Simulation summary

r2SCAN+D3(BJ)-ATM+SOC predicts that a (001) slab of Nb2VC2 [C2/m, No. 12] (11.0 Å slab) has a work function φ of 3.2 eV.
DFT (PBEsol) gives a (101) slab of TaNbC2 [I4_1/amd, No. 141] (4.0 Å slab) a work function φ of 3.4 eV.